First-principles data

Task: estimate the DFT-r2SCAN result for BaPt2GaSn (P4/nmm, No. 129).
Answer: average net Bader charge per Ba atom 1.31 e, average net Bader charge per Pt atom -1.16 e, average net Bader charge per Ga atom 0.46 e and average net Bader charge per Sn atom 0.55 e

Q: What does r²SCAN+rVV10 give for C18H26CuN4O8S2 (P-1, No. 2)?
A: The average net Bader charge per N atom is -1.26 e, the average net Bader charge per H atom is 0.14 e, the average net Bader charge per Cu atom is 1.20 e, the average net Bader charge per C atom is 0.25 e, the average net Bader charge per O atom is -1.37 e and the average net Bader charge per S atom is 3.38 e.

Task: estimate the DFT-r2SCAN result for MgRh2Ga5 (Immm, No. 71).
Answer: average net Bader charge per Mg atom 1.59 e, average net Bader charge per Rh atom -1.21 e and average net Bader charge per Ga atom 0.17 e

Task: estimate the DFT-r2SCAN result for MgPdAu (Cm, No. 8).
Answer: average net Bader charge per Mg atom 1.61 e, average net Bader charge per Pd atom -0.79 e and average net Bader charge per Au atom -0.82 e

Task: estimate the DFT-r2SCAN result for Ba3MnN3 (P63/m, No. 176).
Answer: average net Bader charge per Ba atom 1.23 e, average net Bader charge per Mn atom 0.96 e and average net Bader charge per N atom -1.50 e

Q: What does DFT-r2SCAN give for Sc5Ga2Sb2 (Cmce, No. 64)?
A: The average net Bader charge per Sc atom is 1.49 e, the average net Bader charge per Ga atom is -1.94 e and the average net Bader charge per Sb atom is -1.78 e.

Q: What does DFT-r2SCAN give for Ca2HgAsP (Cmc21)?
A: The average net Bader charge per Ca atom is 1.44 e, the average net Bader charge per Hg atom is -0.19 e, the average net Bader charge per As atom is -1.39 e and the average net Bader charge per P atom is -1.31 e.

Task: estimate the DFT-r2SCAN result for Nb5Ge3C (P63/mcm).
Answer: average net Bader charge per Nb atom 1.07 e, average net Bader charge per Ge atom -1.20 e and average net Bader charge per C atom -1.72 e

Q: What does DFT-r2SCAN give for SrMg2In2 (I4/mmm, No. 139)?
A: The average net Bader charge per Sr atom is 1.38 e, the average net Bader charge per Mg atom is 1.32 e and the average net Bader charge per In atom is -2.01 e.

Task: estimate the DFT-r2SCAN result for Nb2Ni3Si (P63/mmc, No. 194).
Answer: average net Bader charge per Nb atom 1.01 e, average net Bader charge per Ni atom -0.59 e and average net Bader charge per Si atom -0.26 e

Task: estimate the r²SCAN+rVV10 result for InPTe4 (P-42c).
Answer: average net Bader charge per In atom 0.85 e, average net Bader charge per P atom -0.26 e and average net Bader charge per Te atom -0.15 e

Task: estimate the r²SCAN+rVV10 result for C17H12FN3OS2 (P-1).
Answer: average net Bader charge per C atom 0.19 e, average net Bader charge per H atom 0.08 e, average net Bader charge per O atom -1.22 e, average net Bader charge per N atom -0.92 e, average net Bader charge per S atom 0.21 e and average net Bader charge per F atom -0.69 e

Q: What does DFT-r2SCAN give for Hf2Pd9Zn (P4/mmm)?
A: The average net Bader charge per Hf atom is 1.85 e, the average net Bader charge per Pd atom is -0.47 e and the average net Bader charge per Zn atom is 0.52 e.

Task: estimate the DFT-r2SCAN result for Zr2Fe (I4/mcm, No. 140).
Answer: average net Bader charge per Zr atom 0.73 e and average net Bader charge per Fe atom -1.46 e

Task: estimate the DFT-r2SCAN result for Fe6CoRh (Cmmm, No. 65).
Answer: average net Bader charge per Fe atom 0.18 e, average net Bader charge per Co atom -0.21 e and average net Bader charge per Rh atom -0.89 e

Task: estimate the DFT-r2SCAN result for Zn11In3 (Immm, No. 71).
Answer: average net Bader charge per Zn atom -0.08 e and average net Bader charge per In atom 0.28 e

Q: What does r²SCAN+rVV10 give for CaInSnBi (Pmmm, No. 47)?
A: The average net Bader charge per Ca atom is 1.34 e, the average net Bader charge per In atom is -0.15 e, the average net Bader charge per Sn atom is -0.46 e and the average net Bader charge per Bi atom is -0.74 e.

Q: What does r²SCAN+rVV10 give for Y2RhTe (R3m, No. 160)?
A: The average net Bader charge per Y atom is 1.69 e, the average net Bader charge per Rh atom is -2.05 e and the average net Bader charge per Te atom is -1.33 e.

Task: estimate the DFT-r2SCAN result for Sc4GeAs2P (P2/m, No. 10).
Answer: average net Bader charge per Sc atom 1.65 e, average net Bader charge per Ge atom -1.58 e, average net Bader charge per As atom -1.63 e and average net Bader charge per P atom -1.75 e

Q: What does DFT-r2SCAN give for TlAg2RhF6 (R-3, No. 148)?
A: The average net Bader charge per Tl atom is 0.91 e, the average net Bader charge per Ag atom is 0.78 e, the average net Bader charge per Rh atom is 1.65 e and the average net Bader charge per F atom is -0.69 e.

Q: What does DFT-r2SCAN give for Tl2Pt(CN)4 (P21/c, No. 14)?
A: The average net Bader charge per Tl atom is 0.82 e, the average net Bader charge per Pt atom is 0.58 e, the average net Bader charge per C atom is 0.88 e and the average net Bader charge per N atom is -1.43 e.

Task: estimate the r²SCAN+rVV10 result for Sn2TeS (R-3m, No. 166).
Answer: average net Bader charge per Sn atom 0.87 e, average net Bader charge per Te atom -0.72 e and average net Bader charge per S atom -1.03 e

Q: What does DFT-r2SCAN give for MnAlPa2O8 (C2/m, No. 12)?
A: The average net Bader charge per Mn atom is 1.80 e, the average net Bader charge per Al atom is 2.58 e, the average net Bader charge per Pa atom is 3.00 e and the average net Bader charge per O atom is -1.30 e.

Q: What does DFT-r2SCAN give for Zr6MnSb2 (P-62m, No. 189)?
A: The average net Bader charge per Zr atom is 0.95 e, the average net Bader charge per Mn atom is -1.99 e and the average net Bader charge per Sb atom is -1.86 e.